RPBE-D3//r2SCAN+rVV10 run on SiHCl3 adsorbed on Si0.5Ge0.5(100), with OH on each dimer's Si and H on its Ge, on alternate sides of the row, coverage 0.82 per nm², reacted: split into SiOHCl3 (with OH from the surface, unbound) and H (on Si), 1 Si-H bond opened (remark: not checked against measurements; one random arrangement of the alloy; other products may be lower) finished: reactive adsorption energy E_ads vs. gas-phase adsorbate (more negative = stronger binding) = -0.85 eV